Sc3Ti5N8 [No. 166], neutral antisite Ti on the Sc sublattice, 32-atom cell by r2SCAN+rVV10 → electronic DOS in a window of about ±0.4 eV centered on the Fermi energy 0.367 states/eV per atom
Heusler Rh2NiSn, Pt atom occupying a Ni lattice site, 1 in 8 by r2SCAN meta-GGA (remark: doubtful: the cells may be in different spin or electronic states, so their differences needn't come from the stated change) → electronic DOS in a window of about ±0.4 eV centered on the Fermi energy 0.763 states/eV per atom, DOS spin polarization near EF -56.87 %, cell spin magnetic moment 10.05 Bohr magnetons
Nb5B2As [No. 69], neutral B interstitial, 32-atom cell by rev-vdW-DF2 → electronic DOS in a window of about ±0.4 eV centered on the Fermi energy 0.367 states/eV per atom
Ta2RhAl3 [No. 194] by HSEsol → electronic DOS in a window of about ±0.4 eV centered on the Fermi energy 0.450 states/eV per atom